Computed values

Task: estimate the PBEsol result for Hf₀.₅Zr₀.₅O₂ with the monoclinic P21/c structure, Bi acceptors on 18.8% of the cation sublattice, O-site vacancies (4.69%) providing charge compensation (fully relaxed, single Hf₁₃Zr₁₃Bi₆O₆₁ SQS) (remark: not checked against measurements).
Answer: calculated band gap (counting any defect levels) 2.4 eV

Task: estimate the HSE06 on r2SCAN+rVV10 geometries result for zinc blende GaN doped with 8.33% Sc on the cation sites (fully relaxed, single Ga₄₄Sc₄N₄₈ SQS) (remark: this method missed its lab check).
Answer: calculated band gap (counting any defect levels) 3.3 eV

Q: What does LDA give for antipolar orthorhombic (Pbca) Hf₀.₅Zr₀.₅O₂ doped with 9.38 cat.% Ca, charge-compensated by oxygen vacancies on 4.69% of the O sites (fully relaxed, single Zr₁₅Hf₁₄Ca₃O₆₁ SQS) (remark: not checked against measurements)?
A: The calculated band gap (counting any defect levels) is 3.8 eV.

Task: estimate the DD-PBE0 on r2SCAN+rVV10 geometries result for a (110) superlattice of perovskite SrTiO3 and LaAlO3 (1 and 1 cation planes in turn, stress-free, space group Pmma) (remark: not checked against measurements).
Answer: calculated band gap 4.4 eV

Q: What does HSE06 on r2SCAN+rVV10 geometries give for antipolar orthorhombic (Pbca) HfO₂ doped with 6.25 cat.% Pb, charge-compensated by oxygen vacancies on 3.12% of the O sites (fully relaxed, single Hf₃₀Pb₂O₆₂ SQS) (remark: not checked against measurements)?
A: The calculated band gap (counting any defect levels) is 4.1 eV.

Task: estimate the r2SCAN+rVV10 result for P42/nmc tetragonal Hf₀.₅Zr₀.₅O₂, Ga on 6.25% of cation sites, compensating O vacancies on 1.56% of O sites (in-plane cell vectors of the polar phase's (111) plane scaled by -1% biaxial strain, own orientation of lowest energy, one special quasi-random Hf₁₅Zr₁₅Ga₂O₆₃ cell) (remark: not checked against measurements; the tetragonal cell is distorted, and is tetragonal only on average).
Answer: calculated band gap (counting any defect levels) 4.6 eV

Task: estimate the HSE06 on r2SCAN+rVV10 geometries result for Hf₀.₅Zr₀.₅O₂ (polar orthorhombic Pca2₁) doped with Fe on 12.5% of the cation sublattice and charge-balanced by vacancies on 3.12% of O sites (σ = 0, one Hf₁₄Zr₁₄Fe₄O₆₂ SQS supercell, coherent polarization reversal with polar/spacer layer exchange) (remark: an electronic state is unsure).
Answer: calculated band gap (at the transition state) 3.9 eV

Q: What does r2SCAN give for wurtzite AlN alloyed with Mg and Zr at 8.33% and 8.33% of the cation sites, respectively (fully relaxed, single Al₄₀Mg₄Zr₄N₄₈ SQS) (remark: the same calculation in HSE06 missed its lab check)?
A: The calculated band gap (counting any defect levels) is 2.9 eV.